Computed values

compound & space group & case & method & net spin moment of the cell [μB] \\
\hline
Sr5Se4Te & I4/m & Sb substituting for Se, 1 in 16 & optB88-vdW & 0.998 \\